Computed values

- gas-phase ligand exchange MoCp2Cl2 + AlH3 → MoHCpCl2 + AlH2Cp: ωB97X-D3(BJ) Mo-H distance (new bond in the first product) 1.66 Å, Mo-H Mayer bond order (new bond in the first product) 0.92, Hirshfeld charge on the Mo in the first product 0.49 e, Al-C distance (new bond in the second product) 2.23 Å, Al-C Mayer bond order (new bond in the second product) 1.88, Hirshfeld charge on the Al in the second product 0.40 e
- zinc-blende GaAs [F-43m], Ir on Ga's site, charge 0, spin 1, about Cs symmetry, nucleus: Ir with 4 As at 2.38 to 2.41 Å, part of the defect and with the most spin: PBEsol on HSE06 geometries (remark: transition-metal guests' couplings missed their lab check; the ground state is unsure; the orbital term is left out, and may be large; the isotropic part lacks core polarization) axial ¹⁹³Ir hyperfine coupling b (A∥ = a + 2b) -8.78 MHz
- MoO(OH)Br2–MoSi2(110) adsorption system (tetragonal substrate, molybdenum/silicon surface termination): rev-vdW-DF2 shortest bond from adsorbate Mo to surface Si 2.49 Å, shortest bond from adsorbate Mo to surface Mo 2.89 Å, shortest bond from adsorbate Br to surface Mo 2.94 Å, shortest bond from adsorbate O to surface Mo 2.08 Å, longest Mo-Br bond length within the adsorbate 2.66 Å, longest Mo-O bond length within the adsorbate 2.09 Å
- PtSi [Pnma], MnP-type structure, axes b < a < c, in shear on (010) along [100], other stresses relaxed: DFT-PBEsol (remark: in r2SCAN the structure is unstable, or nearly so, even before it's strained) true shear stress (at 33.2% shear strain) 6.97 GPa, true shear stress (at 35% shear strain) 6.22 GPa
- amorphous gallium zinc oxide with an atomic Ga:Zn ratio of 2:1, nearest metal to an H on metal at an O vacancy holding one H (charge +1): HSE06 on r2SCAN geometries (remark: such values missed their lab check; a learned potential made the glass; some sites include a lasting rearrangement of the glass) size of the quadrupole coupling C_Q of ⁷¹Ga (mean over 23 sites where that is Ga) 19.2 MHz, size of the quadrupole coupling C_Q of ⁷¹Ga (lowest of 23 sites where that is Ga) 8.5 MHz, size of the quadrupole coupling C_Q of ⁷¹Ga (highest of 23 sites where that is Ga) 29.3 MHz, scatter (1σ) of the size of the quadrupole coupling C_Q of ⁷¹Ga (over 23 sites where that is Ga) 6.3 MHz, size of the quadrupole coupling C_Q of ⁷¹Ga (mean over the 18 sites where it's bonded to 3 O and 1 H) 20.0 MHz, size of the quadrupole coupling C_Q of ⁷¹Ga (mean over the 5 sites where it's bonded to 4 O and 1 H) 16.1 MHz
- OH-terminated α-cristobalite SiO2(101) with 4.9 single Si-OH groups per nm², band of the Si-O stretch of O bonded to Hf and Si (mixed with the Hf-O stretch of O bonded to Hf and Si; one mode per cell) at the reacting site after the step O-HfI3* + H2O → O-HfI2(OH)* + HI (earlier: HfI4 binds at O-H and loses I as HI), in-plane cell area of 1.6 nm²: DFT-PBEsol (remark: the product may have lower forms) mean length of the stretching bonds 1.632 Å
- layered hexagonal AlN alloyed with Zn and Ge (4.17% and 4.17% of the cation sublattice, respectively), flat layers imposed, zero external stress, random alloy modelled by one Al44Zn2Ge2N48 SQS: r2SCAN+rVV10 effective coordination number of Al 4.6, mean bond length of Al 1.944 Å, effective coordination number of Zn 4.7, mean bond length of Zn 2.056 Å, effective coordination number of Ge 4.6, mean bond length of Ge 1.924 Å
- Cl adatom, S side, on free-standing monolayer Janus 2H-MoSSe: rev-vdW-DF2 (remark: not checked against measurements) binding energy of the free neutral atom to the sheet (positive if bound) 1.03 eV
- polar orthorhombic hafnium oxide [Pca21], hafnium-site silicon (Si_{Hf}), total spin moment of 1 μB in the +1 charge state and 0 μB in the 0 charge state: DD-r2SCAN (remark: from an extrapolated curve; such barriers missed their lab check, and real ones can be far lower) Marcus capture barrier (electron capture at charge +1) 1.98 eV, classical capture barrier from the configuration-coordinate curves (hole capture at charge 0) 0.01 eV, Marcus capture barrier (hole capture at charge 0) 0.02 eV
- gas-phase reaction Mo(N(CH3)2)4 + cyclo[OSiH2OSiH2] → Mo(OSiH2OSiH2N(CH3)2)(N(CH3)2)3, second reactant: a molecular model of a siloxane ring of two Si; surface modeled: silica: transition-state theory with Eckart tunneling on PBE0-D3(BJ)//ωB97X-D3(BJ) (remark: not checked against measurements; part of the path wasn't followed, so the barrier may be higher; overstated, as the saddle lies below the reactants) log10 of the rate constant in cm³ molecule⁻¹ s⁻¹ (100 °C, high-pressure limit) -9.6, log10 of the rate constant in cm³ molecule⁻¹ s⁻¹ (200 °C, high-pressure limit) -10.1, log10 of the rate constant in cm³ molecule⁻¹ s⁻¹ (300 °C, high-pressure limit) -11.0, log10 of the rate constant in cm³ molecule⁻¹ s⁻¹ (400 °C, high-pressure limit) -11.6
- aqueous-phase reaction of H2O with SiH(SiH3)2-SiH3 (Si cluster model) that breaks the Si-Si bond, +4 explicit H2O, pure H2O, direct, no adduct: PBE0-D3(BJ)/SMD//B3LYP-D4 (remark: this method missed its lab check) Gibbs energy barrier at 25 °C (largest rise from the reactants or any minimum reached first) 142.8 kJ/mol, log10 of the Eyring rate per bond in s⁻¹ (25 °C, in pure water) -12.2
- amorphous indium gallium oxide with an atomic In:Ga ratio of 1:1, Ga atom (bonded to 4 O at 1.84 to 1.87 Å), quenched, defect-free, sample ID 5: HSE06 on r2SCAN geometries (remark: such values missed their lab check; a learned potential made the glass) quadrupole coupling C_Q of ⁷¹Ga -19.8 MHz